Simulation summary

## InGaZnO4 in the amorphous phase, O atom (neighbours Ga at 1.87 Å (which has 4 O), Ga at 1.87 Å (4 O), In at 2.11 Å (5 O); 2.53 Å from the defect) at an O vacancy holding one H (charge +1; as H on metal; the missing O was bonded to 3 In and 1 Ga; nearest metals In at 2.1 Å, In at 2.2 Å, Ga at 2.3 Å, In at 2.3 Å and Ga at 3.3 Å)
LAK on r2SCAN geometries results
remark: such values missed their lab check; a learned potential made the glass
quadrupole coupling C_Q of ¹⁷O: 5.97 MHz
field-gradient asymmetry η: 0.11

## clean TiN(100), RuO4 adsorbed on a full inhibitor layer of butanethiol (bound by BuSH → C4H9S* + ½ H2; 5.6 per nm²), less one molecule per cell,, 1.78 nm² supercell
transition-state theory on rev-vdW-DF2//r2SCAN+rVV10 results
remark: not checked against measurements; its electronic state is in doubt; the adsorbed precursor is ionized, so this holds only at about one per cell; the reference layer relaxed to a lower form; with estimated vibrations
Arrhenius activation energy of molecular desorption (250 °C): 0.57 eV
log10 of the rate constant of molecular desorption in s⁻¹ (150 °C): 8.6
log10 of the rate constant of molecular desorption in s⁻¹ (250 °C): 9.9
log10 of the rate constant of molecular desorption in s⁻¹ (350 °C): 10.8

## fragmentation of LiI into lithium and iodine atoms in the vapor phase
B2GP-PLYP-D3(BJ)//ωB97X-D3(BJ) results
remark: not checked against measurements
bond dissociation energy at 0 K: 3.45 eV

## rutile SnO2 (space group P42/mnm), Ga on Sn's site, charge -1, atom: Sn with 6 O at 2.05 to 2.09 Å, 3.1 Å from the defect
r2SCAN ΔSCF results
remark: such values missed their lab check, which had only other elements
core-level Sn 3d binding-energy shift (relative to the perfect crystal): -0.44 eV
initial-state part of the Sn 3d shift (relative to the perfect crystal): -0.44 eV
final-state (screening) part of the Sn 3d shift (relative to the perfect crystal): 0.00 eV

## diffusion of the Co vacancy along the coincidence interface of B20 CoSi(001) with Ti-terminated TiN(111), domain-matched at 6:15 surface unit cells, 0° twist, TiN carrying strains of 1.5% and -2.4%
RPBE results
remark: the same calculation in r2SCAN missed its lab check; an idealized interface; not relaxed in its magnetic state; the interface was relaxed in a higher electronic state
segregation energy from the same defect in bulk CoSi (negative if bound): -0.21 eV

## clean ruthenium (0001) surface, ordered monolayer of the phosphonic acid C8H19O3P (R-PO(OH)2 → RPO3H* + ½ H2, R = octyl), surface density 4.54 molecules per nm², 2 in each cell
BEEF-vdW on rev-vdW-DF2 geometries results
remark: not checked against measurements
reaction energy per molecule (from the uncoated surface and the gas, negative if favourable): -1.90 eV
work function of the uncoated surface: 5.23 eV

## beta-silicon carbide, K incorporated on the Si sublattice, charge state +1, 2 unpaired electrons, free-carrier scattering neglected
r2SCAN + T-matrix and Boltzmann transport results
remark: this method missed its lab check on dopants that give free carriers; the defect's scattering is probably a little low; leaves out scattering by the defect's spin or reorientation; may not be converged in the phonon mesh
lattice thermal conductivity at 300 K (1e17 defects/cm³): 501 W/(m K)
lattice thermal conductivity at 300 K (1e18 defects/cm³): 476 W/(m K)
lattice thermal conductivity at 300 K (1e19 defects/cm³): 381 W/(m K)
lattice thermal conductivity at 300 K (1e20 defects/cm³): 207 W/(m K)

## 2H-MoSe2 (P63/mmc) with V on 2% of the Mo sites (3.2×10²⁰ cm⁻³), bulk layered crystal, periodic array of neutral dopants, at the undoped r2SCAN+rVV10 lattice, no spin-orbit coupling
TASK on r2SCAN+rVV10 geometries results
remark: not checked against measurements
Fermi level below the valence band edge (undoped host with as many holes in jellium): 0.190 eV

## amorphous In-Ga-Zn-O (In:Ga:Zn = 3:1:2), Zn atom (bonded to 5 O; 3.90 Å from the defect) at an O vacancy holding one H (charge -1; as H on metal; the missing O was bonded to 3 In and 1 Zn; nearest metals In at 1.7 Å, In at 2.1 Å, In at 2.5 Å, In at 2.7 Å and Zn at 3.7 Å)
LAK on r2SCAN geometries results
remark: such values missed their lab check; a learned potential made the glass; it may ionize in a larger cell; metals trap two of the electrons, and in HSE06 such forms are almost never as stable as charge +1
quadrupole coupling C_Q of ⁶⁷Zn: -23.5 MHz

## bare CoSi2(111), ending in a Si-Co-Si trilayer, Cl atom (bonded to Ta, and to Si of the surface; one of 2 alike) of intact adsorbed TaCl5, coverage 0.91 per nm²
RPBE ΔSCF on r2SCAN+rVV10 geometries results
remark: not checked against measurements; at best metastable, as a reacted form is lower
core-level Cl 2p3/2 binding-energy shift (relative to Cl bonded to Ta in gaseous TaCl5, 2.32 Å from its heavy neighbour, after adding the adsorbate-free surface's work function): -1.44 eV

## GaAs (F-43m) with a substitutional germanium concentration of 1.4×10²¹ cm⁻³ (6.25% of the gallium sublattice), periodic charge-neutral doping, pristine r2SCAN lattice constants
r²SCAN results
remark: not checked against measurements; rough, as the carriers share unlike valleys
computed change in the band gap from the dopants' lattice strain alone: -0.089 eV

## a single Mo adatom at a close-packed step of Mo(110)
transition-state theory on PBEsol with r2SCAN+rVV10's prefactor results
remark: the same calculation in r2SCAN+rVV10 missed its lab check on barriers
rate per path of hopping on the terrace (25 °C): 26 s⁻¹
rate per path of hopping on the terrace (100 °C): 4000 s⁻¹
rate per path of hopping on the terrace (250 °C): 1.2e+06 s⁻¹
rate per path of hopping on the terrace (400 °C): 3e+07 s⁻¹

## MeSO3H adsorbed on hydroxylated monoclinic ZrO2(-111), with 4.5 bridging OH per nm², undissociated, 0.75 molecules/nm²
r2SCAN+rVV10 results
remark: not checked against measurements; at best metastable, as a reacted form is lower in r2SCAN+rVV10; a bond of the surface opens
adsorption energy (negative if bound): -1.30 eV

## wurtzite GaN (space group P63mc), interstitial W, net spin 1 μB at charge +5 and 0 μB at charge +4
r²SCAN results
remark: an unsure charge correction; one charge would lose its carrier to a band; this method missed its lab check
transition level above valence band (+5/+4): -0.13 eV
transition level below conduction band (+5/+4): 2.50 eV

## Zr_Mo defect in a free-standing 2H-MoSe2 monolayer
HSE06 results
remark: the spin is unsure; such sites, shapes and spins missed their lab check
net spin moment (charge +1): 3 μB
net spin moment (charge 0): 2 μB

## Zr(NMe2)4 adsorbed on Si(100)-(2×1), with one Cl on each dimer atom, undissociated, 0.85 molecules/nm²
r2SCAN+rVV10 results
remark: the gap nearly closes, so it's sensitive to the cell and method; at best metastable, as a reacted form is lower in r2SCAN+rVV10
net Bader charge on the adsorbate: 0.04 e
vacuum level shift on adsorption: -0.11 eV

## 3-layer stack of MoSi2N4 in AbBcBbA CaAbAaC AbBcBbA stacking, atomic planes listed from the bottom, A/B/C for anions and a/b/c for cations
LDA results
remark: not checked against measurements
mean electrostatic potential at layer 2's atoms minus layer 1's (from the bottom): -128.6 mV
mean electrostatic potential at layer 3's atoms minus layer 2's (from the bottom): 128.6 mV

## unimolecular gas-phase decomposition of Ir(CO) to Ir + CO
ωB97M-V//ωB97X-D3(BJ) results
remark: not checked against measurements
bond dissociation energy at 0 K: 2.48 eV

## single Mo dopant replacing a host atom 4.0 Å under the Rh(110) surface
r2SCAN+rVV10 on rescaled rev-vdW-DF2 geometries results
remark: the same calculation in rev-vdW-DF2 missed its lab check on pure metals
substitution energy (Mo taken from solid Mo, Rh returned to solid Rh): -1.13 eV
segregation energy (from the like site 5.2 Å deep, negative if this site is favored): -0.10 eV

## amorphous In-Ga-Zn-O (In:Ga:Zn = 1:1:4), O atom (bonded to 2 In, 1 Ga and 1 Zn; 3.93 Å from the defect) at an O vacancy holding two H (charge 0; as two H on metals; the missing O was bonded to 1 In and 3 Zn; nearest metals Zn at 1.9 Å, Zn at 2.1 Å, Zn at 2.3 Å, In at 2.6 Å and Zn at 3.1 Å)
r²SCAN results
remark: such values missed their lab check; a learned potential made the glass
quadrupole coupling C_Q of ¹⁷O: 3.76 MHz
field-gradient asymmetry η: 0.19

## Zn and Si co-doped wurtzite AlN (8.33% and 8.33% of cation sites, respectively), single-domain, fully relaxed Al40Zn4Si4N48 supercell, one special quasi-random structure
LDA results
remark: not checked against measurements
piezoelectric constant e33: 1.54 C/m²
piezoelectric constant e31: -0.64 C/m²
piezoelectric constant e15: -0.36 C/m²
piezoelectric constant e31,f of a clamped film: -1.11 C/m²

## Cu2Mo3Se4 (space group P-1, No. 2), r2SCAN-relaxed structure, a < b < c
HSE06 + Boltzmann transport with a constant mean free path results
remark: the same calculation in r2SCAN missed its lab check; the mean Hall coefficient's sign depends on the scattering that is assumed; so anisotropic that a polycrystal's value can lie far from the mean
ordinary weak-field Hall coefficient at 295 K (negative if electron-like) (averaged over directions): 23.9 ×10⁻¹⁰ m³/C

## cobalt (Co) (space group P63/mmc, No. 194), H atoms randomly occupying interstitial sites, c = 6.2/100 per lattice site, FM starting guess, static ions, averaged over current directions, 1/ρ = 1/ρ_↑ + 1/ρ_↓
r2SCAN + Kubo-Greenwood on PBEsol geometries results
remark: not checked against measurements; the extrapolation to zero broadening is over 20% unsure; may be somewhat high, as the method gives the perfect crystal a resistivity too; spin mixing could raise it; functionals differ widely on it; this functional tends to overestimate metals' moments
residual resistivity: 9.2 μΩ cm
residual resistivity per defect concentration: 1.5 μΩ cm per % of sites

## monoclinic hafnium oxide (space group P21/c, No. 14), La incorporated on the Hf sublattice, q = -1, defect density 1×10²⁰ cm⁻³, without phonon-carrier scattering, orientational average
r2SCAN + T-matrix and Boltzmann transport results
remark: this method missed its lab check on dopants that give free carriers; the defect's scattering is probably a little low; the host's anharmonic force constants fit less well than usual
lattice thermal conductivity at 200 K: 16.0 W/(m K)
lattice thermal conductivity at 400 K: 8.33 W/(m K)
lattice thermal conductivity at 600 K: 5.82 W/(m K)